the aqueous cleavage of the Ge-Si bond of GeH2(OH)-SiH3 (a cluster model of SiGe) by HF2⁻, 3 further explicit waters, etchant at 1 mol/L, direct path with no adduct by r2SCAN-D4/SMD//B3LYP-D4 (remark: this method missed its lab check; the change with temperature is unreliable; ωB97M-V's barriers for Ge and SiGe are far above those from measured etch rates) => log10 of the Eyring rate per bond in s⁻¹ (80 °C, 1 mol/L of etchant) -9.0